Calculated properties

When RbLiSeO$_4$ [P6$_3$] is calculated with r2SCAN meta-GGA, the shear modulus μ is 16.5 GPa, the Young's modulus of elasticity is 42.7 GPa, the Poisson's ratio σ is 0.29, the mass density is 3.38 g cm⁻³, the modulus of hydrostatic compression is 33.7 GPa and the universal elastic anisotropy index is 0.64.